Formula & Space group & Case & Theory & Minimum optical phonon frequency ω_min at the Γ point (imaginary modes negative) [cm^-1] \\
\hline
BaAu2SiSe2Te2 & C2 & on the lattice of BaAg2SiSe2Te2 & HSE06 hybrid DFT & 24.33 \\